Relaxed structures from a DFT study of these cases:
- W(CO)6 adsorbed on a full inhibitor layer of (dimethylamino)trimethylsilane (bound by SiMe3(NMe2) → SiC5H14N* + ½ H2; 2.0 per nm²) on bare W(110)
- the reaction W(CO)6 → W(CO)5* + CO* at a full inhibitor layer of (dimethylamino)trimethylsilane (bound by SiMe3(NMe2) → SiC5H14N* + ½ H2; 2.0 per nm²) on bare W(110)
- W(CO)6 adsorbed on a full inhibitor layer of (dimethylamino)trimethylsilane (bound by SiMe3(NMe2) → SiC5H14N* + ½ H2; 2.0 per nm²), less one molecule per cell, on bare W(110)
- the reaction W(CO)6 → W(CO)5* + CO* at a full inhibitor layer of (dimethylamino)trimethylsilane (bound by SiMe3(NMe2) → SiC5H14N* + ½ H2; 2.0 per nm²), less one molecule per cell, on bare W(110)

They can include metastable forms and reference structures, such as a clean host or a free molecule. Learned potentials proposed many of the starting structures, and made any amorphous part.

A slab (C16H28N2O6Si2W85), relaxed in r2SCAN+rVV10 with the first 42 atoms held:
139
Lattice="12.9382 0 0 -5.9863 11.47 0 0 0 25" pbc="T T F"
W 3.862 0.273 6
W 11.586 0.819 6
W 6.373 1.365 6
W 1.159 1.912 6
W 8.883 2.458 6
W 3.669 3.004 6
W -1.545 3.55 6
W 6.179 4.096 6
W 0.965 4.643 6
W 8.69 5.189 6
W 3.476 5.735 6
W -1.738 6.281 6
W 5.986 6.827 6
W 0.772 7.374 6
W 8.497 7.92 6
W 3.283 8.466 6
W -1.931 9.012 6
W 5.793 9.558 6
W 0.579 10.104 6
W -4.635 10.651 6
W 3.09 11.197 6
W 0 0 8.235
W 7.724 0.546 8.235
W 2.51 1.092 8.235
W 10.235 1.639 8.235
W 5.021 2.185 8.235
W -0.193 2.731 8.235
W 7.531 3.277 8.235
W 2.317 3.823 8.235
W 10.042 4.37 8.235
W 4.828 4.916 8.235
W -0.386 5.462 8.235
W 7.338 6.008 8.235
W 2.124 6.554 8.235
W -3.09 7.101 8.235
W 4.635 7.647 8.235
W -0.579 8.193 8.235
W 7.145 8.739 8.235
W 1.931 9.285 8.235
W -3.283 9.832 8.235
W 4.441 10.378 8.235
W -0.772 10.924 8.235
W 6.394 1.368 10.441
W 3.689 2.972 10.447
W -1.769 6.282 10.445
W 5.796 9.55 10.448
W 3.877 0.292 10.489
W 11.586 0.835 10.479
W 1.162 1.915 10.534
W 8.898 2.463 10.485
W -1.533 3.564 10.466
W 6.192 4.099 10.472
W 0.949 4.639 10.478
W 8.684 5.185 10.473
W 3.464 5.721 10.477
W 5.973 6.825 10.459
W 0.773 7.378 10.501
W 8.477 7.904 10.472
W 3.266 8.453 10.478
W -1.938 9.025 10.463
W 0.581 10.11 10.481
W -4.613 10.666 10.472
W 3.073 11.179 10.472
W 7.768 0.498 12.647
W 10.268 1.647 12.608
W 7.593 3.265 12.645
W 4.85 4.967 12.591
W -0.478 5.469 12.635
W -3.106 7.078 12.6
W 4.562 7.653 12.602
W -0.63 8.254 12.588
W 7.133 8.725 12.601
W -3.296 9.823 12.607
W 4.382 10.329 12.597
W -0.765 10.937 12.606
W 5.107 2.202 12.694
W 2.459 3.821 12.661
W 10.023 4.383 12.699
W 7.321 6.05 12.742
W 2.094 6.559 12.708
W 6.896 11.382 12.666
W 2.506 1.051 12.827
W -0.195 2.748 12.801
W 1.853 9.229 12.828
C 0.958 4.46 13.982
C 3.513 2.337 14.219
C 9.415 0.265 14.301
C 0.52 1.147 14.285
O 0.777 5.791 14.331
H 4.191 10.873 14.503
C 8.967 3.776 14.624
O 4.724 2.386 14.727
H 7.925 3.32 14.708
O 12.873 0.089 14.759
H 9.991 1.09 14.796
H -2.707 7.276 15.008
H 5.151 5.821 15.124
N 7.249 6.103 15.09
W 1.593 2.741 15.168
H 9.562 3.03 15.164
N 1.916 9.333 15.187
H 6.235 7.949 15.275
H 8.006 8.089 15.262
H 5.854 0.403 15.444
H 6.079 4.327 15.374
H 3.929 8.686 15.434
H -0.202 9.521 15.378
H 2.72 7.393 15.455
H 0.427 7.864 15.507
C 6.047 5.393 15.601
C 7.168 7.488 15.62
Si 2.264 11.072 15.646
Si 8.76 5.282 15.701
C -2.803 6.54 15.823
C 2.93 8.415 15.779
C 0.61 8.909 15.77
H -1.843 6.02 15.884
C 6.701 0.508 16.12
H 6.917 1.58 16.165
C -0.049 3.244 16.236
C 2.688 4.058 16.27
C 2.128 1.311 16.505
H 5.944 5.527 16.683
H -2.936 7.123 16.742
H 7.167 7.489 16.718
O -1.003 3.544 16.806
O 3.308 4.781 16.912
H 2.894 8.453 16.873
H 0.633 8.991 16.865
H 4.316 10.659 17.048
H 6.397 0.191 17.123
C 3.322 11.086 17.196
O 2.44 0.501 17.254
H 9.445 0.662 17.49
H 7.713 3.918 17.529
C 8.459 4.713 17.463
H 9.401 4.316 17.853
H 2.844 10.576 18.036
H 8.151 5.526 18.126

A slab (C16H28N2O6Si2W85), relaxed in r2SCAN+rVV10 with the first 42 atoms held:
139
Lattice="12.9382 0 0 -5.9863 11.47 0 0 0 25" pbc="T T F"
W 3.862 0.273 6
W 11.586 0.819 6
W 6.373 1.365 6
W 1.159 1.912 6
W 8.883 2.458 6
W 3.669 3.004 6
W -1.545 3.55 6
W 6.179 4.096 6
W 0.965 4.643 6
W 8.69 5.189 6
W 3.476 5.735 6
W -1.738 6.281 6
W 5.986 6.827 6
W 0.772 7.374 6
W 8.497 7.92 6
W 3.283 8.466 6
W -1.931 9.012 6
W 5.793 9.558 6
W 0.579 10.104 6
W -4.635 10.651 6
W 3.09 11.197 6
W 0 0 8.235
W 7.724 0.546 8.235
W 2.51 1.092 8.235
W 10.235 1.639 8.235
W 5.021 2.185 8.235
W -0.193 2.731 8.235
W 7.531 3.277 8.235
W 2.317 3.823 8.235
W 10.042 4.37 8.235
W 4.828 4.916 8.235
W -0.386 5.462 8.235
W 7.338 6.008 8.235
W 2.124 6.554 8.235
W -3.09 7.101 8.235
W 4.635 7.647 8.235
W -0.579 8.193 8.235
W 7.145 8.739 8.235
W 1.931 9.285 8.235
W -3.283 9.832 8.235
W 4.441 10.378 8.235
W -0.772 10.924 8.235
W 3.682 2.982 10.444
W 3.877 0.267 10.478
W 11.575 0.831 10.466
W 6.383 1.375 10.451
W 1.148 1.91 10.486
W 8.884 2.459 10.485
W -1.542 3.569 10.459
W 6.177 4.098 10.488
W 0.949 4.639 10.468
W 8.68 5.189 10.477
W 3.462 5.721 10.475
W -1.762 6.274 10.455
W 5.983 6.83 10.458
W 0.771 7.375 10.493
W 8.494 7.923 10.492
W 3.277 8.469 10.472
W -1.925 9.008 10.452
W 5.81 9.566 10.465
W 0.587 10.111 10.481
W -4.62 10.669 10.49
W 3.079 11.18 10.482
W 10.277 1.626 12.617
W 7.57 3.243 12.637
W 4.817 4.949 12.6
W 2.161 6.585 12.624
W -3.102 7.074 12.612
W 4.589 7.668 12.602
W -0.59 8.209 12.593
W 7.086 8.725 12.604
W 4.427 10.354 12.624
W -0.732 10.91 12.587
W 7.773 0.501 12.655
W 2.553 1.116 12.661
W 5.05 2.197 12.735
W -0.235 2.71 12.677
W 2.321 3.879 12.682
W 10.007 4.366 12.694
W -0.439 5.444 12.712
W 7.31 6.065 12.739
W -3.249 9.809 12.718
W 1.878 9.223 12.821
W -5.918 11.464 12.805
C 0.878 4.326 14.103
C -4.847 10.421 14.107
C 9.368 0.251 14.323
C 3.419 2.077 14.334
H 4.144 10.858 14.53
C 8.941 3.768 14.598
H 7.895 3.314 14.68
O 0.197 5.306 14.691
H 9.916 1.071 14.847
O 4.58 2.273 14.826
O -3.964 9.859 14.815
H -2.864 7.345 14.913
W 1.335 2.249 14.962
H 9.525 3.022 15.144
H 5.072 5.626 15.081
N 7.157 6.017 15.089
N 1.895 9.283 15.17
H 6.077 4.179 15.322
H 6.082 7.826 15.293
H -0.232 9.424 15.308
H 5.779 0.266 15.447
H 2.718 7.349 15.424
H 0.432 7.776 15.426
H 7.844 8.014 15.38
H 3.91 8.657 15.45
C 5.987 5.236 15.563
Si 8.715 5.274 15.669
C -2.902 6.594 15.727
C 7.01 7.377 15.664
C 0.583 8.823 15.71
Si 2.21 11.022 15.651
C -0.487 2.501 15.777
H -1.917 6.124 15.771
C 2.908 8.369 15.77
C 6.623 0.42 16.118
H 6.799 1.499 16.135
C 1.506 0.772 16.33
C 2.195 3.483 16.256
O 11.464 2.664 16.358
H 5.854 5.348 16.646
H -3.043 7.194 16.633
H 6.959 7.331 16.76
H 0.573 8.886 16.807
O 2.741 4.229 16.942
H 2.848 8.389 16.863
H 6.333 0.114 17.128
H 4.252 10.617 17.071
O 1.575 0.018 17.195
C 3.255 11.041 17.208
C 8.492 4.711 17.443
H 9.373 0.617 17.504
H 7.769 3.898 17.537
H 9.455 4.336 17.801
H 2.771 10.527 18.042
H 8.188 5.52 18.113

A slab (C16H28N2O6Si2W85), relaxed in r2SCAN+rVV10 with the first 42 atoms held:
139
Lattice="12.9382 0 0 -5.9863 11.47 0 0 0 25" pbc="T T F"
W 3.862 0.273 6
W 11.586 0.819 6
W 6.373 1.365 6
W 1.159 1.912 6
W 8.883 2.458 6
W 3.669 3.004 6
W -1.545 3.55 6
W 6.179 4.096 6
W 0.965 4.643 6
W 8.69 5.189 6
W 3.476 5.735 6
W -1.738 6.281 6
W 5.986 6.827 6
W 0.772 7.374 6
W 8.497 7.92 6
W 3.283 8.466 6
W -1.931 9.012 6
W 5.793 9.558 6
W 0.579 10.104 6
W -4.635 10.651 6
W 3.09 11.197 6
W 0 0 8.235
W 7.724 0.546 8.235
W 2.51 1.092 8.235
W 10.235 1.639 8.235
W 5.021 2.185 8.235
W -0.193 2.731 8.235
W 7.531 3.277 8.235
W 2.317 3.823 8.235
W 10.042 4.37 8.235
W 4.828 4.916 8.235
W -0.386 5.462 8.235
W 7.338 6.008 8.235
W 2.124 6.554 8.235
W -3.09 7.101 8.235
W 4.635 7.647 8.235
W -0.579 8.193 8.235
W 7.145 8.739 8.235
W 1.931 9.285 8.235
W -3.283 9.832 8.235
W 4.441 10.378 8.235
W -0.772 10.924 8.235
W 6.393 1.373 10.448
W 3.688 2.974 10.441
W -1.767 6.28 10.448
W 3.878 0.288 10.489
W 11.589 0.833 10.484
W 1.161 1.911 10.52
W 8.896 2.464 10.487
W -1.534 3.564 10.462
W 6.19 4.1 10.474
W 0.95 4.639 10.479
W 8.684 5.185 10.475
W 3.464 5.722 10.473
W 5.972 6.825 10.46
W 0.773 7.378 10.501
W 8.477 7.903 10.473
W 3.266 8.454 10.48
W -1.939 9.022 10.461
W 5.798 9.552 10.451
W 0.582 10.111 10.483
W -4.616 10.662 10.47
W 3.074 11.181 10.471
W 10.259 1.645 12.61
W 4.836 4.957 12.592
W -0.47 5.458 12.637
W -3.107 7.08 12.604
W 4.563 7.655 12.601
W -0.626 8.251 12.587
W 7.13 8.729 12.603
W -3.298 9.826 12.608
W 4.388 10.333 12.596
W -0.759 10.927 12.604
W 7.773 0.5 12.651
W 5.099 2.211 12.692
W 7.59 3.267 12.651
W 2.428 3.827 12.652
W 10.023 4.382 12.702
W 7.313 6.05 12.74
W 2.094 6.564 12.71
W 6.91 11.382 12.678
W 2.521 1.067 12.776
W -0.196 2.73 12.795
W 1.856 9.229 12.829
C 0.986 4.493 14.001
C 9.425 0.268 14.307
C 3.491 2.196 14.276
O 0.778 5.812 14.35
C 0.256 1.258 14.363
H 4.201 10.874 14.501
C 8.974 3.794 14.631
H 7.933 3.339 14.718
O 12.75 0.134 14.786
H 9.997 1.089 14.809
O 4.689 2.293 14.754
H -2.758 7.342 14.957
H 5.145 5.789 15.134
N 7.238 6.106 15.086
W 1.561 2.743 15.179
H 9.57 3.052 15.176
H 7.956 8.109 15.241
N 1.924 9.332 15.192
H 6.189 7.931 15.283
H 6.1 4.313 15.384
H 3.933 8.672 15.431
H -0.192 9.53 15.386
H 5.876 0.4 15.466
H 2.717 7.386 15.457
H 0.428 7.871 15.511
C 6.052 5.378 15.607
C 7.136 7.491 15.614
Si 8.766 5.314 15.689
Si 2.282 11.067 15.653
H -1.848 6.111 15.828
C -2.822 6.602 15.775
C 2.934 8.407 15.78
C 0.617 8.914 15.776
C 6.725 0.508 16.138
H 6.943 1.579 16.176
C 0.061 3.487 16.297
C 2.817 3.862 16.307
C 1.92 1.207 16.45
H 5.955 5.515 16.689
H -2.959 7.192 16.689
H 7.154 7.495 16.712
O -0.815 3.936 16.894
H 2.902 8.446 16.874
H 0.642 8.993 16.872
O 3.525 4.462 16.985
H 4.342 10.642 17.041
H 6.427 0.194 17.143
O 2.114 0.318 17.147
C 3.351 11.072 17.197
H 9.478 0.646 17.495
C 8.498 4.768 17.463
H 7.769 3.959 17.551
H 9.453 4.399 17.849
H 2.876 10.56 18.038
H 8.181 5.585 18.117

A slab (C16H28N2O6Si2W85), relaxed in r2SCAN+rVV10 with the first 42 atoms held:
139
Lattice="12.9382 0 0 -5.9863 11.47 0 0 0 25" pbc="T T F"
W 3.862 0.273 6
W 11.586 0.819 6
W 6.373 1.365 6
W 1.159 1.912 6
W 8.883 2.458 6
W 3.669 3.004 6
W -1.545 3.55 6
W 6.179 4.096 6
W 0.965 4.643 6
W 8.69 5.189 6
W 3.476 5.735 6
W -1.738 6.281 6
W 5.986 6.827 6
W 0.772 7.374 6
W 8.497 7.92 6
W 3.283 8.466 6
W -1.931 9.012 6
W 5.793 9.558 6
W 0.579 10.104 6
W -4.635 10.651 6
W 3.09 11.197 6
W 0 0 8.235
W 7.724 0.546 8.235
W 2.51 1.092 8.235
W 10.235 1.639 8.235
W 5.021 2.185 8.235
W -0.193 2.731 8.235
W 7.531 3.277 8.235
W 2.317 3.823 8.235
W 10.042 4.37 8.235
W 4.828 4.916 8.235
W -0.386 5.462 8.235
W 7.338 6.008 8.235
W 2.124 6.554 8.235
W -3.09 7.101 8.235
W 4.635 7.647 8.235
W -0.579 8.193 8.235
W 7.145 8.739 8.235
W 1.931 9.285 8.235
W -3.283 9.832 8.235
W 4.441 10.378 8.235
W -0.772 10.924 8.235
W 6.383 1.375 10.449
W 3.682 2.982 10.444
W 3.878 0.267 10.478
W 11.575 0.831 10.466
W 1.149 1.91 10.486
W 8.884 2.459 10.484
W -1.542 3.568 10.459
W 6.177 4.098 10.487
W 0.949 4.638 10.468
W 8.681 5.19 10.477
W 3.462 5.721 10.475
W -1.762 6.274 10.454
W 5.983 6.831 10.459
W 0.77 7.375 10.492
W 8.493 7.923 10.491
W 3.278 8.469 10.471
W -1.924 9.009 10.452
W 5.81 9.566 10.465
W 0.588 10.111 10.481
W -4.62 10.67 10.49
W 3.079 11.179 10.481
W 10.276 1.625 12.615
W 7.571 3.244 12.635
W 4.818 4.949 12.599
W 2.162 6.584 12.621
W -3.103 7.072 12.61
W 4.591 7.668 12.602
W -0.591 8.208 12.592
W 7.085 8.723 12.603
W 4.428 10.354 12.625
W -0.732 10.91 12.587
W 7.771 0.499 12.654
W 2.554 1.114 12.663
W 5.053 2.196 12.734
W -0.237 2.708 12.676
W 2.323 3.876 12.685
W 10.008 4.367 12.691
W -0.438 5.444 12.714
W 7.312 6.065 12.74
W -3.249 9.811 12.716
W 1.879 9.223 12.82
W -5.919 11.462 12.806
C 0.844 4.296 14.098
C -4.853 10.417 14.11
C 9.36 0.252 14.323
C 3.421 2.1 14.323
H 4.132 10.858 14.533
C 8.949 3.763 14.594
H 7.908 3.299 14.676
O 0.18 5.291 14.689
O 4.584 2.285 14.821
O -3.974 9.847 14.814
H 9.902 1.07 14.851
H -2.875 7.343 14.927
W 1.341 2.253 14.956
H 9.54 3.02 15.138
H 5.076 5.606 15.071
N 7.159 6.006 15.09
N 1.902 9.276 15.168
H 6.087 4.163 15.315
H 6.078 7.81 15.303
H -0.229 9.373 15.299
H 5.742 0.211 15.432
H 2.766 7.36 15.419
H 0.471 7.741 15.439
H 7.839 8.003 15.393
H 3.929 8.694 15.455
C 5.99 5.219 15.557
Si 2.189 11.021 15.642
Si 8.717 5.264 15.671
C -2.902 6.586 15.735
C 7.006 7.363 15.673
C 0.599 8.794 15.711
C -0.489 2.449 15.778
H -1.915 6.117 15.765
C 2.932 8.383 15.769
C 6.584 0.393 16.098
H 6.735 1.476 16.101
C 2.174 3.508 16.249
C 1.588 0.78 16.322
O 11.458 2.577 16.361
H 5.851 5.33 16.639
H -3.036 7.175 16.649
H 6.954 7.309 16.769
H 0.584 8.87 16.806
O 2.696 4.271 16.935
H 2.866 8.399 16.862
H 6.303 0.093 17.113
H 4.228 10.664 17.081
O 1.717 0.03 17.184
C 3.219 11.063 17.209
C 8.492 4.69 17.441
H 9.308 0.641 17.508
H 7.775 3.871 17.527
H 9.457 4.32 17.8
H 2.741 10.536 18.038
H 8.179 5.492 18.115
